hexagonal BN, nitrogen–hydrogen complex (N_B–H_i) by hybrid DFT (HSE06) -> complex binding energy (N_B^0 + H_i^+ -> (N_B–H_i)^+, energy released on pairing) 1.39 eV, complex binding energy (N_B^0 + H_i^0 -> (N_B–H_i)^0, energy released on pairing) 2.52 eV
zircon (ZrSiO4), phosphorus–hydrogen complex (P_Si–H_i) by DFT (r2SCAN) -> complex binding energy (P_Si^+ + H_i^+ -> (P_Si–H_i)^2+, energy released on pairing) -0.34 eV, complex binding energy (P_Si^+ + H_i^- -> (P_Si–H_i)^0, energy released on pairing) 0.57 eV, complex binding energy (P_Si^- + H_i^- -> (P_Si–H_i)^2-, energy released on pairing) 0.16 eV
2H-AlN, beryllium–carbon complex (Be_Al–C_N) by PBE0 -> complex binding energy (Be_Al^0 + C_N^0 -> (Be_Al–C_N)^0, energy released on pairing) 1.14 eV, complex binding energy (Be_Al^- + C_N^0 -> (Be_Al–C_N)^-, energy released on pairing) 0.40 eV, complex binding energy (Be_Al^- + C_N^- -> (Be_Al–C_N)^2-, energy released on pairing) -0.82 eV
m-HfO2, silicon–vacancy complex (Si_Hf–V_O) by hybrid DFT (HSE06) (remark: some electrons of Si_Hf(-2) may be the host's own) -> complex binding energy (Si_Hf^2- + V_O^0 -> (Si_Hf–V_O)^2-, energy released on pairing) 0.78 eV